Within r²SCAN, La2Ir4InAs3 (space group P-4m2) is found to have an interband ε2 (3 eV) of 14 and an interband ε2 (5 eV) of 11. Within r²SCAN, O$_7$Sr$_2$Ta$_2$ (space group Cmcm, orthorhombic) is found to have an elastic constant (C44) of 43.8 GPa, an elastic constant (C55) of 106 GPa and an elastic constant (C66) of 71.1 GPa. Se$_2$V (space group P2$_1$/m, monoclinic) was studied in r2SCAN+rVV10, where its magnetisation equals 0.20 T and its spin polarisation at Fermi level equals 70 %. Within r²SCAN, IrPt$_5$V$_2$ (space group Amm2, orthorhombic) is found to have a mean Bader basin volume (V) of 8.9 Å³, a mean Bader basin volume (Ir) of 16.4 Å³ and a mean Bader basin volume (Pt) of 16.5 Å³. Within r2SCAN+rVV10, Br$_6$Pb$_4$Se (space group Imm2, orthorhombic) is found to have an electrons per atom (filled shells, Pb 6s) of 2.0, a band centre from the valence band top (filled shells, Pb 6s) of -6.92 eV, an electrons per atom (filled shells, Pb 6p) of 1.4, an electrons per atom (filled shells, Se 4p) of 4.6, a band centre from the valence band top (filled shells, Se 4p) of -0.83 eV and an electrons per atom (filled shells, Br 4p) of 5.4. Within r²SCAN, Y2PuN3 (space group C2/m) is found to have a sizes of spin moments (with spin-orbit coupling, Pu) of 3.84 μB. O$_5$PuY (space group C2/c, monoclinic) was studied in r²SCAN, where its nearest neighbours (Pu–O) equals 1.87 Å and its nearest neighbours (Y–O) equals 2.24 Å. Co2VO3(PO4) (space group Cm) was studied in HSE, where its theoretical band gap equals 3.11 eV.